First-principles data

F1 Mn1 Se1 in P3m1 | HSE | D(E) averaged from about 0.2 eV below to about 0.2 eV above E_F 0.202 states/eV per atom | spin polarisation near the Fermi level 99.85 % | maximum spin magnetic moment on a single atom 4.179 Bohr magnetons
Al1 Mg2 Zn3 in R-3m, +1.6% (0001) biaxial strain, out-of-plane dimension fixed | N12 | D(E) averaged from about 0.2 eV below to about 0.2 eV above E_F 0.330 states/eV per atom | strain energy 3.509 meV atom⁻¹ | average in-plane normal stress (+ tensile, − compressive) 2.400 GPa
Ti2InC in P63/mmc, +3.6% biaxial strain in the (10-10) plane, other dimensions held | GGA-PBEsol | D(E) averaged from about 0.2 eV below to about 0.2 eV above E_F 0.330 states/eV per atom | average in-plane normal stress (+ tensile, − compressive) 10.12 GPa
Mo3 N4 W1 in P-6m2 | AM05 | D(E) averaged from about 0.2 eV below to about 0.2 eV above E_F 0.518 states/eV per atom
As2 Au1 Ge1 in C2/m, +3% (100) biaxial strain, out-of-plane dimension fixed | r²SCAN | D(E) averaged from about 0.2 eV below to about 0.2 eV above E_F 0.306 states/eV per atom | average Fermi velocity 9.037 10⁵ m/s | strain energy 16.73 meV atom⁻¹ | average in-plane normal stress (+ tensile, − compressive) 4.097 GPa
Hf1 Sn2 Te6 in R-3, pressurized to 2 GPa | r2SCAN+D3(BJ) | D(E) averaged from about 0.2 eV below to about 0.2 eV above E_F 0.587 states/eV per atom
Hf1 Mg1 Zn4 in P6/mmm | r²SCAN | D(E) averaged from about 0.2 eV below to about 0.2 eV above E_F 0.268 states/eV per atom | direction-averaged Drude plasma frequency 5.616 eV | ab-plane unscreened plasma frequency 5.466 eV | c-axis Drude plasma frequency 5.904 eV | (ρλ)_avg over directions 13.57 10⁻¹⁶ Ω m² | resistivity–mean free path product in the basal plane 13.86 10⁻¹⁶ Ω m²
Hf2Ru6B in Fm-3m, on the lattice of Nb2Ru6B | rVV10 | D(E) averaged from about 0.2 eV below to about 0.2 eV above E_F 1.221 states/eV per atom
Cu1 Pt1 Ti1 in P4/nmm, keeping the TiPtAu lattice | HSE | D(E) averaged from about 0.2 eV below to about 0.2 eV above E_F 0.292 states/eV per atom
Al1 Ca1 Pt1 in P-62m | GGA-PBEsol | D(E) averaged from about 0.2 eV below to about 0.2 eV above E_F 0.464 states/eV per atom | shear modulus (VRH average) 37.50 GPa | E_Hill 99.22 GPa | c11 131.1 GPa | c12 74.20 GPa | c13 69.59 GPa
CaLaIr in I4mm | rSCAN (remark: doubtful) | D(E) averaged from about 0.2 eV below to about 0.2 eV above E_F 0.631 states/eV per atom | average Fermi velocity 2.404 10⁵ m/s
Cu2 In1 Sn4 in R-3m, (11-20)-plane biaxial strain: -2% | GGA-PBEsol | D(E) averaged from about 0.2 eV below to about 0.2 eV above E_F 0.381 states/eV per atom | strain energy 4.591 meV atom⁻¹ | average in-plane normal stress (+ tensile, − compressive) -1.598 GPa
Mo4C3Si in Pmm2 | HSE | D(E) averaged from about 0.2 eV below to about 0.2 eV above E_F 0.264 states/eV per atom
Al4 Mo3 Nb1 in Pm | r2SCAN+rVV10 | D(E) averaged from about 0.2 eV below to about 0.2 eV above E_F 0.473 states/eV per atom
Al5 Co4 Pt1 in P4/mmm | r²SCAN | D(E) averaged from about 0.2 eV below to about 0.2 eV above E_F 0.291 states/eV per atom
ZrVCu2Ge4 in P4mm, on the lattice of NbVCu2Ge4 | HSE | D(E) averaged from about 0.2 eV below to about 0.2 eV above E_F 0.136 states/eV per atom
orthorhombic NiGe in Pnma | DFT-LDA | D(E) averaged from about 0.2 eV below to about 0.2 eV above E_F 0.327 states/eV per atom
C4 Hf3 Zr1 in Pm-3m | MS-PBEl | D(E) averaged from about 0.2 eV below to about 0.2 eV above E_F 0.118 states/eV per atom
A15 V3Si in Pm-3n, -3% uniaxial strain along [110] | WC | D(E) averaged from about 0.2 eV below to about 0.2 eV above E_F 1.359 states/eV per atom
Ag1 As1 Ba4 in P2/m | vdW-DF2 | D(E) averaged from about 0.2 eV below to about 0.2 eV above E_F 0.737 states/eV per atom
Al4 Mo2 Y1 in I4/mmm | HSE12s | D(E) averaged from about 0.2 eV below to about 0.2 eV above E_F 0.350 states/eV per atom
Pd1 Sb1 Ti6 in Pm-3 | r²SCAN | D(E) averaged from about 0.2 eV below to about 0.2 eV above E_F 0.919 states/eV per atom
Pt1 Rh1 Ta1 Zn1 in I-4m2 | r²SCAN | D(E) averaged from about 0.2 eV below to about 0.2 eV above E_F 0.287 states/eV per atom | average Fermi velocity 3.138 10⁵ m/s | c-axis Drude plasma frequency 3.481 eV | ρ_0λ along c 21.31 10⁻¹⁶ Ω m²
In7Sn2 in P-31m, +0.8% biaxial strain in the (11-20) plane | HSE (remark: doubtful) | D(E) averaged from about 0.2 eV below to about 0.2 eV above E_F 0.410 states/eV per atom
C1 Ge8 Si1 in Imm2, (001)-plane biaxial strain: -1.2% | vdW-DF-C09 | D(E) averaged from about 0.2 eV below to about 0.2 eV above E_F 0.097 states/eV per atom | strain energy 2.469 meV atom⁻¹ | average in-plane normal stress (+ tensile, − compressive) -1.595 GPa
Ag1 Ga2 Y3 in P4/mmm, keeping the Sc3AgGa2 lattice | rev-vdW-DF2 | D(E) averaged from about 0.2 eV below to about 0.2 eV above E_F 0.676 states/eV per atom
As1 Si2 Ti6 in P-62m | HSE12s | D(E) averaged from about 0.2 eV below to about 0.2 eV above E_F 0.299 states/eV per atom
Sc1 Se1 in P63/mmc, keeping the ScTe lattice | DFT-LDA | D(E) averaged from about 0.2 eV below to about 0.2 eV above E_F 0.857 states/eV per atom | average Fermi velocity 3.005 10⁵ m/s
As2 Lu1 P1 in Pm | r²SCAN | D(E) averaged from about 0.2 eV below to about 0.2 eV above E_F 0.046 states/eV per atom
Si2 Y3 in R-3m | optB88-vdW | D(E) averaged from about 0.2 eV below to about 0.2 eV above E_F 1.255 states/eV per atom
Hf1 Pt1 Se6 Zr1 in P3m1, (0001)-plane biaxial strain: +0.5% | rVV10 | D(E) averaged from about 0.2 eV below to about 0.2 eV above E_F 0.102 states/eV per atom | strain energy 0.527 meV atom⁻¹ | average in-plane normal stress (+ tensile, − compressive) 0.667 GPa
Al3 V1 Zr2 in R-3m | GGA-PBEsol | D(E) averaged from about 0.2 eV below to about 0.2 eV above E_F 1.010 states/eV per atom | spin polarisation near the Fermi level -2.03 % | shear modulus (VRH average) 84.53 GPa | E_Hill 207.7 GPa | c11 231.9 GPa | c12 67.59 GPa